Simulation summary

Crystal & System & Theory & Remark & Result \\
\hline
bare Rh(111) & surface Rh atom (bonded to H and 9 Rh; level with the adsorbate-free surface's top heavy atom; one of 3 alike) beside the adsorbed product of the step N2H4 → NHNH2* + H* (N2H4 dissociates at a bond to H), coverage 1.01 per nm² & r²SCAN on r²SCAN+rVV10 geometries & the product may have lower forms & Bader charge on Rh in the ground state -0.01 e; Bader charge of Rh with the core hole (hole charge included) -0.13 e \\
single Rh atom on S-deficient freestanding monolayer 1H-WS$_2$, two neighbouring S atoms removed from the top surface & where it lands from above & r²SCAN+rVV10 & - & atoms-in-molecules (AIM) charge on Rh -0.16 e; Hirshfeld spin moment of Rh 0.75 μB; total spin moment of the cell 1 μB; shortest Rh–W interatomic distance 2.51 Å \\
Rh/h-BN (one Rh atom, pristine unsupported monolayer) & where it lands & r²SCAN+rVV10 & - & atoms-in-molecules (AIM) charge on Rh 0.12 e; Hirshfeld spin moment of Rh 0.94 μB; total spin moment of the cell 1 μB; shortest Rh–N interatomic distance 2.12 Å; shortest Rh–B interatomic distance 2.27 Å \\
one Rh adatom on freestanding perfect 1H-MoS$_2$ monolayer with the in-plane lattice expanded by 2% biaxially & where it lands & r²SCAN+rVV10 & - & atoms-in-molecules (AIM) charge on Rh 0.29 e; Hirshfeld spin moment of Rh 0.69 μB; total spin moment of the cell 1 μB; shortest Rh–S interatomic distance 2.25 Å; shortest Rh–Mo interatomic distance 2.69 Å \\
one Rh atom on free-standing graphene with a four-atom hole (one C and its three neighbours) & where it lands & r²SCAN+rVV10 & - & atoms-in-molecules (AIM) charge on Rh 0.52 e; shortest Rh–C interatomic distance 2.03 Å \\